Computed values

Within r²SCAN, Ni1 Y2 Zn1 (Fm-3m) is found to have a density of 6.02 g/cm^3, a signed distance to the hull of all other phases (positive above) of 50 meV per atom, a cohesive energy (E_coh) of 3.92 eV atom⁻¹ and an electronic DOS g(EF) of 0.55 per eV per atom.
Ir3 Si4 (Pnma) was studied in r²SCAN, where its density equals 11.27 g/cm^3, its signed distance to the hull of all other phases (positive above) equals -2 meV per atom, its cohesive energy (E_coh) equals 6.43 eV atom⁻¹ and its electronic DOS g(EF) equals 0.11 per eV per atom. In the lab, it shows a density of 11.36 g/cm³ (Rh3Si4 type, powder, X-ray density).
Within r2SCAN+rVV10, Ba3 Cu3 Ge20 (Pm-3n) is found to have a density of 5.80 g/cm^3, a signed distance to the hull of all other phases (positive above) of 70 meV per atom, a cohesive energy (E_coh) of 4.05 eV atom⁻¹ and an electronic DOS g(EF) of 0.36 per eV per atom.
O6 Ta1 Ti1 V1 (P-421m) was studied in r²SCAN, where its density equals 6.41 g/cm^3, its signed distance to the hull of all other phases (positive above) equals 1 meV per atom and its cohesive energy (E_coh) equals 6.87 eV atom⁻¹.
Cd1 Sn1 Te4 Tl2 (I-42m) was studied in r²SCAN, where its density equals 7.03 g/cm^3, its signed distance to the hull of all other phases (positive above) equals -8 meV per atom and its cohesive energy (E_coh) equals 2.59 eV atom⁻¹.
Al1 Ga1 Rb2 Sn4 (C2) was studied in r²SCAN, where its density equals 5.02 g/cm^3, its signed distance to the hull of all other phases (positive above) equals 70 meV per atom and its cohesive energy (E_coh) equals 2.79 eV atom⁻¹.
Hf1 Nb3 Ti2 (C2/m) was studied in PBEsol, where its density equals 8.55 g/cm^3, its signed distance to the hull of all other phases (positive above) equals 56 meV per atom and its electronic DOS g(EF) equals 1.43 per eV per atom.
rock-salt PbSe (Fm-3m) was studied in r²SCAN, where its density equals 8.06 g/cm^3, its signed distance to the hull of all other phases (positive above) equals -370 meV per atom and its cohesive energy (E_coh) equals 3.35 eV atom⁻¹. In the lab, it shows a density of 8.1 g/cm³ (clausthalite, cubic, single crystal) and a cohesive energy of 523 kJ/mol (heats of formation).
Al6 Ca6 Ga6 Hf6 La6 O48 Sb1 Sc1 (P1) was studied in r²SCAN, where its density equals 5.88 g/cm^3, its signed distance to the hull of all other phases (positive above) equals 13 meV per atom and its cohesive energy (E_coh) equals 6.47 eV atom⁻¹.
Within r²SCAN, Cu3 Na1 O2 (Ibam) is found to have a density of 5.35 g/cm^3 and a cohesive energy (E_coh) of 3.85 eV atom⁻¹.
Within r²SCAN, Re5 Ti2 W1 (R-3m) is found to have a density of 16.81 g/cm^3, a signed distance to the hull of all other phases (positive above) of 24 meV per atom, a cohesive energy (E_coh) of 7.13 eV atom⁻¹ and an electronic DOS g(EF) of 0.42 per eV per atom.
Be1 Cl24 Li22 (P-42m) was studied in r²SCAN, where its density equals 1.74 g/cm^3, its signed distance to the hull of all other phases (positive above) equals 7 meV per atom and its cohesive energy (E_coh) equals 3.52 eV atom⁻¹.
Ag2 Li4 Po1 Te2 (P-3m1) was studied in r2SCAN+D4, where its density equals 5.47 g/cm^3.
Within optB86b-vdW, In1 Tl2 (Immm) is found to have a density of 10.19 g/cm^3, a signed distance to the hull of all other phases (positive above) of 21 meV per atom and an electronic DOS g(EF) of 0.51 per eV per atom.
Au1 Sb1 Te1 (P-1) was studied in r2SCAN+rVV10, where its density equals 9.07 g/cm^3, its signed distance to the hull of all other phases (positive above) equals 11 meV per atom, its cohesive energy (E_coh) equals 3.15 eV atom⁻¹ and its electronic DOS g(EF) equals 0.23 per eV per atom.
CuZn2GaSe4 (P-42m) was studied in r²SCAN, where its density equals 5.41 g/cm^3 and its cohesive energy (E_coh) equals 3.18 eV atom⁻¹.
Within r²SCAN, C1 N8 V9 (P-6m2) is found to have a density of 6.28 g/cm^3, a signed distance to the hull of all other phases (positive above) of 49 meV per atom, a cohesive energy (E_coh) of 6.11 eV atom⁻¹ and an electronic DOS g(EF) of 0.34 per eV per atom.
Be1 P2 Sn1 (P-4m2) was studied in r²SCAN, where its density equals 3.93 g/cm^3 and its cohesive energy (E_coh) equals 3.74 eV atom⁻¹.
Within r2SCAN+rVV10, C8 Cl4 Mo2 N1 O2 (Cmmm) is found to have a density of 3.31 g/cm^3, a signed distance to the hull of all other phases (positive above) of 73 meV per atom, a cohesive energy (E_coh) of 5.92 eV atom⁻¹ and an electronic DOS g(EF) of 0.24 per eV per atom.
Within r²SCAN, Cu37 Ga9 Si6 (R3m) is found to have a density of 8.27 g/cm^3 and a signed distance to the hull of all other phases (positive above) of 30 meV per atom.
N2 Nb1 Sc1 (R-3m) was studied in PBEsol, where its density equals 6.46 g/cm^3, its signed distance to the hull of all other phases (positive above) equals 120 meV per atom and its electronic DOS g(EF) equals 0.36 per eV per atom.
Ge1 O4 Pt1 (P2/m) was studied in r²SCAN, where its density equals 9.08 g/cm^3, its signed distance to the hull of all other phases (positive above) equals 41 meV per atom and its cohesive energy (E_coh) equals 4.67 eV atom⁻¹.
Within r²SCAN, calcite-type gallium borate (R-3c) is found to have a density of 4.96 g/cm^3, a signed distance to the hull of all other phases (positive above) of -29 meV per atom and a cohesive energy (E_coh) of 5.82 eV atom⁻¹.
Bi1 Na3 Se3 (P213) was studied in r2SCAN+rVV10, where its density equals 4.88 g/cm^3, its signed distance to the hull of all other phases (positive above) equals 26 meV per atom and its cohesive energy (E_coh) equals 3.01 eV atom⁻¹.
Within PBEsol, Ni2 Si2 Sm1 (I4/mmm) is found to have a density of 7.19 g/cm^3, a signed distance to the hull of all other phases (positive above) of -52 meV per atom and an electronic DOS g(EF) of 0.65 per eV per atom.
Ge1 La2 O8 Si1 Tl2 (P21) was studied in r²SCAN, where its density equals 7.29 g/cm^3, its signed distance to the hull of all other phases (positive above) equals 14 meV per atom and its cohesive energy (E_coh) equals 5.71 eV atom⁻¹.
Mg1 Pb3 S2 Se2 (I4/mmm) was studied in r2SCAN+rVV10, where its density equals 7.00 g/cm^3 and its cohesive energy (E_coh) equals 3.65 eV atom⁻¹.
Within r2SCAN+rVV10, TaAu2 (I4/mmm) is found to have a density of 18.63 g/cm^3, a signed distance to the hull of all other phases (positive above) of 123 meV per atom, a cohesive energy (E_coh) of 5.30 eV atom⁻¹ and an electronic DOS g(EF) of 0.53 per eV per atom.
Be1 Li3 Na3 O4 (P63mc) was studied in r²SCAN, where its density equals 2.58 g/cm^3 and its cohesive energy (E_coh) equals 3.95 eV atom⁻¹.
Li6 Mg1 N2 O7 U2 (C2/m) was studied in r²SCAN, where its density equals 6.15 g/cm^3, its signed distance to the hull of all other phases (positive above) equals 60 meV per atom and its cohesive energy (E_coh) equals 5.25 eV atom⁻¹.
Tb12CuAl4 (Im-3m) was studied in r²SCAN, where its density equals 7.55 g/cm^3 and its electronic DOS g(EF) equals 1.023 per eV per atom.
Pt1 W1 (Pmma) was studied in r2SCAN+rVV10, where its density equals 20.81 g/cm^3, its signed distance to the hull of all other phases (positive above) equals 16 meV per atom, its cohesive energy (E_coh) equals 7.51 eV atom⁻¹ and its electronic DOS g(EF) equals 0.59 per eV per atom.